Calculated properties

Fe3Ni7 intermetallic (space group C2/m) by r²SCAN → average volume per atom 10.9 Å³ per atom
Ga2Cu4AgLiS8 (space group Amm2), +2% biaxial strain in the (010) plane by PET-OMAD-S (machine-learned potential) → average volume per atom 18.8 Å³ per atom
Mo4Rh8Co3Ru intermetallic (space group Cm) by r²SCAN → magnetic moment 0.27 μB/atom
AsOF (space group P2_1) by QSGW → calculated lowest direct band-gap energy E_dir 7.571 eV